## GaGeI3Zn2 [Pmm2, orthorhombic]
r2SCAN meta-GGA results
calculated minimum vertical gap between the valence and conduction bands: 1.85 eV

## CoMn2O6Rb [P-31m, trigonal], temperature: 300, mass of: Rb, mass: 39.1
Boltzmann equation in r²SCAN+U, with Rb's mass set to 39.1 results
remark: without scattering by spins
κl,avg (300 K, BTE, r2SCAN+U, mass of one element modified): 24.47 W/m·K
κL along the highest-κL direction with one element's mass modified (BTE, r²SCAN+U, 300 K): 35.62 W/m·K
smallest principal value of the lattice thermal conductivity tensor at 300 K from the Boltzmann transport equation with r²SCAN+U and a modified mass for one element: 2.17 W/m·K
isotopically pure κ_lat at 300 K (orientational average, phonon BTE, r²SCAN+U, mass substitution on one element): 24.54 W/m·K
a-axis phonon thermal conductivity κph at T = 300 K (Boltzmann transport, r2SCAN with Hubbard U, one element's mass artificially changed): 35.62 W/m·K
κph along b (300 K, Peierls–Boltzmann equation, r²SCAN+U, mass substitution on one element): 35.62 W/m·K

## CsLiCu2Se3 [P42/mmc]
r2SCAN meta-GGA results
width of the transparency window above the lowest plasmon: 0.00 eV
width of the photon-energy range with indefinite permittivity: 0.00 eV
C*: 26
CIE 1976 lightness (L*): 29
a* value: 18
b*: -19

## sodium cuprate(III) [C2/m, monoclinic], temperature: 300, mass of: Na, mass: 62.0
Boltzmann equation in the hybrid HSE06, with Na's mass set to 62 results
coherence fraction κC/κL at 300 K (HSE06 phonon BTE, one element's mass changed): 2.30 %
four-phonon scattering fraction for heat-carrying phonons at 300 K (BTE, HSE06, one element's mass changed): 13.9 %
phonon mean free path at 50% cumulative lattice thermal conductivity at 300 K (BTE, HSE06, one element's mass changed): 11.9 nm
a-axis phonon thermal conductivity κph at T = 300 K from HSE06 Boltzmann transport with one element's mass artificially changed: 4.21 W/m·K
lattice thermal conductivity along the b axis at 300 K from the Boltzmann transport equation in HSE06 with the atomic mass of one element changed: 28.34 W/m·K
HSE06 phonon thermal conductivity in the c direction at 300 K from the Boltzmann transport equation with the mass of one atomic species changed: 4.50 W/m·K